{"formula": "hydroxylated α-cristobalite SiO₂(101) with 4.9 single silanols per nm²", "case": "reaction O-SiH(NMe2)2* + O3 → O-SiH(NMe2)(NMeCH2-OOOH)* (oxidant's insertion; following O-H* + SiH(NMe2)3 → O-SiH(NMe2)2* + HNMe2; the grafted Si is bonded to one O of the surface), in-plane supercell area 1.63 nm²", "xc": "r2SCAN+rVV10", "remark": "not checked against measurements; an electron probably moves on adsorption; the surface has already gained unpaired spins", "E_ads before reaction (negative = bound) [eV]": -0.55}
{"formula": "Si(111), with one H on each top Si atom", "case": "etch step Cl2(g) → Cl (on a further Si) + Cl (on a further Si), with the surface's Si-Si and Si-Si parted (the first reaction of Cl2 near the Ge-Si back bond of (*Si)GeCl3), 1.15 nm² cell", "xc": "rev-vdW-DF2//r2SCAN+rVV10", "remark": "not checked against measurements", "E_ads before reaction (negative = bound) [eV]": -0.27, "energy of reaction, separated reactants to product [eV]": -0.79}